Simulation summary

* Ni8BeGe3 [Pm]: r2SCAN meta-GGA average volume per atom 11.0 Å³ per atom
* Sn8Te3S12Cl8 [P1], without spin polarization: r2SCAN+rVV10 calculated minimum direct energy gap 0.48 eV